{"formula": "second TS in the aqueous Si-O bond-breaking reaction between H3PO4 and the Si(OH)3-OSi(OSiH3)3 cluster model of SiO2", "case": "3 further explicit waters, etchant at 1 mol/L, associative path; at this point: H transfer", "xc": "ωB97M-V/SMD//B3LYP-D4", "Si-O WBO (bond to leaving group)": 0.43, "central Si atomic charge (IAO) [e]": 1.87, "IAO-derived partial atomic charge on the O being displaced [e]": -0.91}
{"formula": "the second intermediate in the aqueous cleavage of the Si-O bond of Si(CH3)(OH)2-OSiH3 (a cluster model of a low-k organosilicate) by HF", "case": "2 further explicit waters, etchant at 1 mol/L, associative path; at this point: adduct", "xc": "ωB97M-V/SMD//B3LYP-D4", "Si-O WBO (bond to leaving group)": 0.30, "central Si atomic charge (IAO) [e]": 1.84, "IAO-derived partial atomic charge on the O being displaced [e]": -0.85, "Wiberg bond index of the newly formed Si–F bond": 0.52}
{"formula": "second intermediate in the aqueous cleavage of the Si-O bond of Si(CH3)F2-OSiH3 (a cluster model of a low-k organosilicate) by H3PO4", "case": "3 further explicit waters, etchant at 1 mol/L, associative path; at this point: adduct", "xc": "ωB97M-V/SMD//B3LYP-D4", "Si-O WBO (bond to leaving group)": 0.32, "central Si atomic charge (IAO) [e]": 1.88, "IAO-derived partial atomic charge on the O being displaced [e]": -0.85}
{"formula": "first transition state for H3PO4-assisted hydrolysis of the Si–O bond in Si(OH)3-OSi(OH)2F (SiO2 cluster model) in aqueous solution", "case": "3 further explicit waters, etchant at 1 mol/L, associative path; at this point: Si-O forms", "xc": "ωB97M-V/SMD//B3LYP-D4", "Si-O WBO (bond to leaving group)": 0.68, "central Si atomic charge (IAO) [e]": 1.91, "IAO-derived partial atomic charge on the O being displaced [e]": -1.02, "Wiberg bond order of the Si–O bond being formed": 0.25}